{"formula": "AuRh2Se4", "sg": "Fd-3m", "xc": "hybrid DFT (HSE06)", "calculated band gap [eV]": 0.00}
{"formula": "monoclinic HfZrNiSi2", "sg": "C2/m", "xc": "DFT (r2SCAN)", "calculated band gap [eV]": 0.00}
{"formula": "Ba2Mg2Sb3", "sg": "C2/m", "xc": "r2SCAN+rVV10", "calculated band gap [eV]": 0.47}
{"formula": "C15H13NO2", "sg": "P-1", "xc": "r2SCAN+rVV10", "calculated band gap [eV]": 1.61}